Compound; Symmetry; System; Theory; Remark; Energy relative to the ferromagnetic start [meV per Fe atom]
L12 Fe3Al; Pm-3m, No. 221; spin-restricted; AM05; doubtful: it includes the strain energy of another functional's geometry; 312.9